InSn2S4 (space group Cmmm, #65) by r²SCAN+rVV10, from the Fermi surface → average Drude plasma frequency 3.85 eV
KNi3S3 (space group P63/m, #176) by r²SCAN+rVV10, from the Fermi surface → average Drude plasma frequency 2.41 eV
TiV2C (space group P4/nmm, #129) by r²SCAN, from the Fermi surface → average Drude plasma frequency 2.84 eV
Zr4CN3 (space group R-3m, #166) by r²SCAN, from the Fermi surface → average Drude plasma frequency 6.79 eV
anti-rutile dititanium nitride by r²SCAN, from the Fermi surface → average Drude plasma frequency 3.94 eV
Mo3Te4 (space group R-3) by r²SCAN+rVV10, from the Fermi surface → average Drude plasma frequency 1.16 eV
V2NiGa (space group Immm) by r²SCAN, from the Fermi surface → average Drude plasma frequency 3.75 eV
Sc3C (space group C2/m) by r²SCAN, from the Fermi surface → average Drude plasma frequency 2.02 eV
CoGa4Al (space group I4/mcm) by r²SCAN, from the Fermi surface → average Drude plasma frequency 2.94 eV
WC-type hafnium monosulfide by r²SCAN, from the Fermi surface → average Drude plasma frequency 1.02 eV
Li2HgBi (space group Fm-3m, #225) by r²SCAN+rVV10, from the Fermi surface → average Drude plasma frequency 6.67 eV
Pd4Au3 (space group C2/m, #12) by r²SCAN, from the Fermi surface → average Drude plasma frequency 4.72 eV
Hf3CS3 (space group P21/m) by r²SCAN+rVV10, from the Fermi surface → average Drude plasma frequency 2.43 eV
ScFeGe (space group P-62m, #189) by r²SCAN, from the Fermi surface → average Drude plasma frequency 0.603 eV
A15 triniobium tin by r²SCAN, from the Fermi surface → average Drude plasma frequency 3.62 eV
GeTe2 (space group P-3m1) by r²SCAN+D4, from the Fermi surface → average Drude plasma frequency 8.10 eV
MgPd3Sn (space group Cmcm, #63) by r²SCAN, from the Fermi surface → average Drude plasma frequency 6.10 eV
Ti8C4N3 (space group C2/m, #12) by r²SCAN, from the Fermi surface → average Drude plasma frequency 3.55 eV
D022-TiGa3 (space group I4/mmm) by r²SCAN, from the Fermi surface → average Drude plasma frequency 4.83 eV
Pt2Mo-type MoNi2 by r²SCAN, from the Fermi surface → average Drude plasma frequency 5.42 eV
1T-lithium titanium disulfide by r²SCAN+rVV10, from the Fermi surface → average Drude plasma frequency 2.53 eV
Ta3SiN4 (space group Pm-3m, #221) by r²SCAN, from the Fermi surface → average Drude plasma frequency 8.95 eV
Sb10Te3 (space group R-3m, #166) by a sum over the Fermi surface (r²SCAN on r²SCAN+D4's structure, without spin-orbit coupling) → average Drude plasma frequency 1.26 eV, minimum plasma frequency over all directions 0.90 eV, maximum plasma frequency over all directions 1.41 eV, ħω_p,a 1.41 eV, b-axis plasma energy ħω_p 1.41 eV, c-axis plasma energy ħω_p 0.90 eV
BaIn (space group Cmcm, #63) by r²SCAN+rVV10, from the Fermi surface → average Drude plasma frequency 2.00 eV